| compound | symmetry | case | functional | result | observed |
|---|---|---|---|---|---|
| orthorhombic Lu3O7Ta | C2221 | - | r2SCANh | high-frequency dielectric constant ε_∞ 4.09; minimum optical phonon frequency at q = 0 67 cm-1; maximum phonon frequency ω_max at Γ (with NAC) 927 cm-1 | - |
| AgCuCdSiTe4 | I-4 | - | HSE | calculated min. direct gap 1.17 eV; calculated band gap with SOC 0.94 eV | - |
| tetragonal BeCdS2 | I-42d | - | HSE | volume per atom 19.0 A^3/atom | - |
| (101) orthorhombic CoMo5Ta6 surface | Immm | - | r²SCAN | workfunction 4.13 eV | - |
| (01-11) trigonal MgMn2Sb2 surface | P-3m1 | - | r²SCAN | γ_surf 0.68 J/m2 | - |
| RbHg2In4 | Cmmm | - | r2SCAN+rVV10 | ΔE_f -0.16 eV/atom | - |
| (061) orthorhombic B2W3 surface | Cmmm | - | r²SCAN | workfunction 4.88 eV | - |
| orthorhombic ordered CdSe0.2S0.8 | Cmc21 | - | HSE | calculated min. direct gap 2.07 eV | - |
| Hf3SiC2 | P63/mmc | start: PBEsol | G0W0@PBEsol | electron lifetime at 2 eV (G0W0 on PBEsol) 10.6 fs; electron inelastic mean free path at 2 eV (G0W0 on top of PBEsol) 5.0 nm; G0W0/PBEsol hot-hole lifetime at 2 eV 15.9 fs; hot-hole inelastic scattering length at 2 eV by G0W0 starting from PBEsol 5.2 nm; electron inelastic mean free path at 5 eV (G0W0 on top of PBEsol) 1.1 nm | - |
| hexagonal lithium peroxide | P63/mmc | - | r2SCANh | ε(0) 8.5 | - |
| (001) tetragonal Cu2MgS4Si surface | I-42m | - | r²SCAN | ionization potential 5.09 eV | - |
| ZrTaSi | I4/mmm | - | r²SCAN | shear modulus G 74 GPa; Young's modulus of elasticity 192 GPa | - |
| LuO3Ti perovskite | - | - | r2SCAN+U | magnetic moment 0.20 μ_B/atom | - |
| hexagonal InPdY | P-62m | - | r²SCAN | electrical resistivity of a square nanowire 8 nm wide at 300 K (r2SCAN, with any SOC correction) 33.0 μΩ·cm; electron Drude lifetime τ_D at T = 300 K from r2SCAN, with spin–orbit correction if any 6.9 fs; Ziman resistivity ρ_e-ph at T = 77 K (r²SCAN plus SOC correction, if any) 9.75 μΩ·cm; plasma frequency (r2SCAN, with any SOC correction) 3.77 eV; phonon-limited TCR at 300 K (r2SCAN, including any SOC correction) 0.348 % per K; ρ_max/ρ_min over directions (r2SCAN, SOC-corrected where applicable) 2.75 | - |
| orthorhombic NbTe5 | Cmcm | - | HSE06 with spin-orbit coupling | bandgap calculated using HSE06 with SOC 0.00 eV; topologically nontrivial band gap calculated with HSE06 0.00 eV | - |
| (010) orthorhombic SbSc2Sn surface | Cmcm | - | r²SCAN | γ_surf 0.66 J/m2 | - |
| tetragonal AlGaMgS4 | I-4 | - | HSE | calculated band-gap energy 4.23 eV | - |
| spinel ZnGa2O4 | Fd-3m | - | GGA-PBEsol | compression modulus 187 GPa | bulk modulus 233 GPa (spinel) |
| monoclinic O6Pb2SbTm | C2/c | - | r2SCANh | mass per unit volume 9.48 g/cm^3; formation energy ΔE_cp relative to the most competing phases 22 meV per atom | - |
| tetragonal AgLaOSe | P4/nmm | - | HSE | calculated min. direct gap 2.17 eV; calculated band gap with SOC 2.05 eV | - |
| L12 Au3Li | - | - | G0W0@r2SCAN | G0W0 quasiparticle lifetime of electrons 2 eV above the Fermi level 11.9 fs; electron IMFP at 2 eV (G0W0) 17.3 nm; electron IMFP at 5 eV (G0W0) 3.7 nm; G0W0 hole lifetime at 2 eV 21.6 fs; hole λ_inel (2 eV, G₀W₀) 9.0 nm | - |
| tetragonal LaOSn | P4/nmm | - | Boltzmann equation in r2SCAN | relative coherence contribution to the lattice thermal conductivity at 300 K (r2SCAN) 3.42 %; mean fractional phonon linewidth ⟨Γ/ω⟩ at T = 300 K from r²SCAN 4.7 % | - |
| monoclinic Bi3O2S3 | C2/m | - | HSE | calculated band-gap energy 0.93 eV | - |
| LiMn3O6 | C2/c | - | r²SCAN | volume per atom 10.2 A^3/atom | - |
| tetragonal ordered ZnSe0.75S0.25 | I-42m | temperature: 600, bands: hse06, carriers: holes, doping: 19 | AMSET without the carriers' screening of phonons (r2SCAN's bands fitted to HSE06's, with spin-orbit coupling) | AMSET-calculated hole mobility μ_h at 600 K 15 cm2/V·s; μ_h (AMSET, 600 K, second-best axis) 15 cm2/V·s; Fröhlich scattering fraction for holes in the impurity-free crystal at 600 K 95 %; 1/τ_POP (holes, pure crystal, 600 K) 147.5 per ps; hole drift mobility μ computed using AMSET at a carrier density of 10¹⁹ cm⁻³ and 600 K 12 cm2/V·s; AMSET electrical conductivity at 600 K for a hole concentration of 10¹⁹ cm⁻³ 20 S/cm | - |
| monoclinic iron(II) oxide | C2/c | - | r2SCAN+U | minimum optical vibrational frequency 148 cm-1 | - |
| orthorhombic Ba2O7Ta2 | Cmcm | - | r2SCAN, of the electrons alone, at long wavelengths | optical birefringence 0.117; refr. index 2.078 | - |
| delafossite CuGaO2 | R-3m | - | HSE | phonon thermal conductivity along a at 300 K from the BTE with HSE06 force constants 24.32 W m⁻¹ K⁻¹; HSE06 phonon thermal conductivity in the b direction at 300 K from Boltzmann transport theory 24.32 W m⁻¹ K⁻¹; κ_L along c at 300 K (HSE06, phonon BTE) 44.77 W m⁻¹ K⁻¹; phonon mean-free-path at a normalised accumulated thermal conductivity of 0.5 at 300 K (Peierls–Boltzmann equation, HSE06) 145.7 nm; direction-averaged LTC in the isotopically pure limit at 300 K (phonon BTE at the HSE06 level) 31.69 W m⁻¹ K⁻¹; τ_4ph⁻¹/τ_tot⁻¹ for heat-carrying phonons at T = 300 K (HSE06, Boltzmann equation) 8.6 % | - |
| monoclinic AgPt2S2Se2 | P2/m | - | r2SCAN+rVV10 | ΔE_f -0.38 eV/atom | - |
| rhombohedral Se3Sr4 | R-3m | - | GGA-PBEsol | compression modulus 34 GPa | - |
| tetragonal germanium ditelluride | I-42d | - | perturbation theory (r2SCAN) | ε_∞ (AMSET input) 10.9 | - |
| (21-31) hexagonal AuPb surface | P63/mmc | - | r²SCAN | γ_surf 0.59 J/m2 | - |